CdZnSe2 (11-20) in P3m1, trigonal, 4.1 Å thick film by GGA-PBE (remark: doubtful: it includes the strain energy of another functional's geometry) → specific surface energy 0.18 J m⁻²
YSc2InN4 in I-4m2, (100) surface, 11.5 Å film by GGA-PBEsol → specific surface energy 1.06 J m⁻²
PtCoOSe (11-20) in R3m, rhombohedral, 7.7 Å thick film by GGA-PBEsol → specific surface energy 0.61 J m⁻²
InLiO (110) in P4/mmm, tetragonal, 4.3 Å thick film by GGA-PBE → specific surface energy 0.44 J m⁻²
CrNbC2 in P-6m2, (11-20) surface, 7.3 Å film by r²SCAN (remark: doubtful: it includes the strain energy of another functional's geometry) → specific surface energy 2.75 J m⁻²
FeCoNi (100) in I4mm, tetragonal, 6.2 Å thick film by SevenNet-0 (machine-learned potential) → specific surface energy 2.21 J m⁻²
niobium (110) in Im-3m, cubic, 11.7 Å thick film by GGA-PBE → specific surface energy 2.09 J m⁻² [expt.: Nb (Im-3m): mean surface energy 2.1 J/m² (high temperature, near melting point)]
orthorhombic magnesium silicon nitride (100) in Pna21, orthorhombic, 7.9 Å thick film by PET-OMat-S+D3(BJ) (machine-learned potential) → specific surface energy 2.31 J m⁻²
rock-salt zirconium nitride (110) in Fm-3m, cubic, 14.5 Å thick film by GGA-PBE (remark: doubtful: it includes the strain energy of another functional's geometry) → specific surface energy 2.63 J m⁻²
CsMn2P2 (101) in I4/mmm, tetragonal, 7.3 Å thick film by GGA-PBEsol → specific surface energy 0.96 J m⁻²
MgZnTe2 (11-20) in P3m1, trigonal, 6.7 Å thick film by PET-MAD-S 1.6 (machine-learned potential) → specific surface energy 0.34 J m⁻²
InAlSb2 (11-20) in R3m, rhombohedral, 4.5 Å thick film by LDA (remark: doubtful: it includes the strain energy of another functional's geometry) → specific surface energy 0.53 J m⁻²
titanium dioxide (010) in Pnma, orthorhombic, 9.2 Å thick film by LDA → specific surface energy 0.71 J m⁻² [expt.: TiO2 (rutile, P42/mnm): mean surface energy 2.2 J/m² (anhydrous surface)]
CoCuAl2 (110) in P4/mmm, tetragonal, 8.0 Å thick film by rev-vdW-DF2 (remark: doubtful: it includes the strain energy of another functional's geometry) → specific surface energy 1.75 J m⁻²
FeB-type TiSi in Pnma, (100) surface, 6.5 Å film by GGA-PBEsol → specific surface energy 2.55 J m⁻²
Sn4GeS3Te2 (010) in R3m, rhombohedral, 8.3 Å thick film by r²SCAN (remark: doubtful: it includes the strain energy of another functional's geometry) → specific surface energy 0.07 J m⁻²
BaNa9 (11-20) in P-6m2, hexagonal, 3.9 Å thick film by GGA-PBE → specific surface energy 0.20 J m⁻²
TaSiC2 (10-10) in P63mc, hexagonal, 13.9 Å thick film by MACE-MPA-0 (machine-learned potential) → specific surface energy 1.39 J m⁻²
RuNi (110) in P4/mmm, tetragonal, 9.1 Å thick film by SevenNet-l3i5 (machine-learned potential) → specific surface energy 2.24 J m⁻²
NbBSi2 (11-20) in R3m, rhombohedral, 7.8 Å thick film by GGA-PBEsol → specific surface energy 1.78 J m⁻²
Cs2Ni3Se4 (110) in Fmmm, orthorhombic, 10.8 Å thick film by GGA-PBE → specific surface energy 0.59 J m⁻²
MgHf2O5 in Cmcm, (001) surface, 10.5 Å film by MACE-MPA-0 (machine-learned potential) → specific surface energy 1.63 J m⁻²
BaAl4 (100) in I4/mmm, tetragonal, 9.0 Å thick film by GGA-PBE (remark: doubtful: it includes the strain energy of another functional's geometry) → specific surface energy 0.78 J m⁻²
CaAl2PbSi (11-20) in P3m1, trigonal, 8.7 Å thick film by GGA-PBEsol (remark: doubtful: it includes the strain energy of another functional's geometry) → specific surface energy 0.66 J m⁻²